DFT results

CsKSiOSe<sub>2</sub> (P-1, No. 2) / r²SCAN+rVV10 / hole mass (at 24° from [1−11]) 0.65 m_e / hole mass (at 3° from [10−1]) 2.1 m_e / hole mass (at 5° from [111]) 40 m_e
TiCrMnIr (F-43m, No. 216) / DFT (r2SCAN) / electrons per atom (filled shells, Ir 5d) 8.0 / band centre from the Fermi level (filled shells, Ir 5d) -3.61 eV
SrInAlTe4 (P4/nbm) / r²SCAN+rVV10 / mean Bader basin volume (Sr) 21.3 Å³ / mean Bader basin volume (In) 22.6 Å³ / mean Bader basin volume (Al) 8.1 Å³ / mean Bader basin volume (Te) 46.6 Å³
Sr3Sb2Te2S4 (R-3m) / r²SCAN+rVV10 / electron effective mass 0.26 m_e